formula; symmetry; method; result
orthorhombic Ba₂GaIr₂Mg; No. 72; r²SCAN; "d_NN(Ir–Ga) 2.54 angstrom; d_NN(Mg–Ir) 2.70 angstrom; d_NN(Ba–Ir) 3.16 angstrom"
monoclinic AuO₈RhS₂; No. 12; r²SCAN; "d_NN(S–O) 1.46 angstrom; d_NN(Rh–O) 2.02 angstrom; d_NN(Au–O) 2.05 angstrom"
Sr3AtO6; R-3; r²SCAN; "d_NN(At–O) 2.09 angstrom; d_NN(Sr–O) 2.46 angstrom"
rhombohedral Cu₃InSc₄; No. 166; r²SCAN; "d_NN(Sc–Cu) 2.68 angstrom; d_NN(Sc–In) 2.95 angstrom"
tetragonal Al₂CaCu₂; No. 129; r²SCAN; "d_NN(Cu–Al) 2.43 angstrom; d_NN(Ca–Cu) 3.19 angstrom"
monoclinic Li₃NpTe₆Y₂; No. 12; r2SCAN+rVV10; "d_NN(Li–Te) 3.00 angstrom; d_NN(Y–Te) 3.08 angstrom; d_NN(Np–Te) 3.14 angstrom"
LiPu4Tl5; P4/mmm; r²SCAN; "d_NN(Li–Tl) 2.94 angstrom; d_NN(Pu–Tl) 3.36 angstrom"
tetragonal Ag₇Cu₂; No. 139; r²SCAN; "minimum Cu–Cu interatomic distance 2.45 angstrom; d_NN(Cu–Ag) 2.69 angstrom; minimum Ag–Ag interatomic distance 2.90 angstrom"